DFT results

[r²SCAN with spin–orbit coupling] L1₂-ordered Pt3Ag (remark: not checked against measurements): square of the Drude plasma energy, (ħω_p)² = 30.5 eV²
[PBEsol] Al2CuMg (space group Cmcm) (remark: not checked against measurements): square of the intraband plasma energy along the a axis = 46.8 eV², squared Drude plasma frequency (ħω_p)² along b = 30.2 eV², squared Drude plasma frequency (ħω_p)² along c = 50.0 eV²
[RPBE] tetragonal CaNi2Si2 (space group I4/mmm) (remark: not checked against measurements): square of the intraband plasma energy along the a axis = 27.2 eV², squared Drude plasma frequency (ħω_p)² along c = 27.6 eV²
[PBEsol] L12 NbZn3 (space group Pm-3m) (remark: not checked against measurements): square of the Drude plasma energy, (ħω_p)² = 21.1 eV²
[RPBE] L11 PtCu (remark: not checked against measurements): square of the intraband plasma energy along the a axis = 56.4 eV², squared Drude plasma frequency (ħω_p)² along c = 23.2 eV²
[PBEsol] B1 TiC (remark: not checked against measurements): square of the Drude plasma energy, (ħω_p)² = 12.9 eV²
[r²SCAN with spin–orbit coupling] B2 ScRu (space group Pm-3m) (remark: not checked against measurements): square of the Drude plasma energy, (ħω_p)² = 55.8 eV²
[PBEsol] half-Heusler MgPdSb (space group F-43m) (remark: not checked against measurements): square of the Drude plasma energy, (ħω_p)² = 38.6 eV²
[RPBE] hexagonal Re3N (space group P-6m2) (remark: not checked against measurements): square of the intraband plasma energy along the a axis = 29.7 eV², squared Drude plasma frequency (ħω_p)² along c = 48.9 eV²
[RPBE] Heusler Ni2HfAl (space group Fm-3m) (remark: not checked against measurements): square of the Drude plasma energy, (ħω_p)² = 21.1 eV²
[r2SCAN] tetragonal Ru2Al3 (space group I4/mmm) (remark: not checked against measurements): square of the intraband plasma energy along the a axis = 24.4 eV², squared Drude plasma frequency (ħω_p)² along c = 9.35 eV²
[RPBE] hexagonal WRh3 (space group P6_3/mmc) (remark: not checked against measurements): square of the intraband plasma energy along the a axis = 17.3 eV², squared Drude plasma frequency (ħω_p)² along c = 21.0 eV²
[r2SCAN] trigonal Ni2In3 (space group P-3m1) (remark: not checked against measurements): square of the intraband plasma energy along the a axis = 30.7 eV², squared Drude plasma frequency (ħω_p)² along c = 18.8 eV²
[r²SCAN with spin–orbit coupling] LuPd2Si2 (space group I4/mmm) (remark: not checked against measurements): square of the intraband plasma energy along the a axis = 22.3 eV², squared Drude plasma frequency (ħω_p)² along c = 48.4 eV²
[RPBE] Heusler Rh2CuSn (remark: not checked against measurements): square of the Drude plasma energy, (ħω_p)² = 22.5 eV²
[r2SCAN] MoP (space group P-6m2) (remark: not checked against measurements): square of the intraband plasma energy along the a axis = 27.0 eV², squared Drude plasma frequency (ħω_p)² along c = 37.1 eV²